{"formula": "MgZrNi2", "sg": "P4/mmm", "xc": "SevenNet-l3i5 (machine-learned potential)", "volume [Å³/atom]": 15.9}
{"formula": "ScAg2Ga", "sg": "P4/mmm", "xc": "TM", "volume [Å³/atom]": 18.0}